SiO₂ (amorphous, dried, strained and exposed Si, free OH: 1.4/nm²), intact adsorbed BCl3, θ = 0.69 nm⁻² by r²SCAN on r²SCAN+rVV10 geometries (remark: one small patch, and a learned potential made the glass; the surface is metastable, as it has a lower form; at best metastable, as a reacted form is lower) -> adsorbate-induced vacuum level shift relative to the adsorbate-free surface 0.31 eV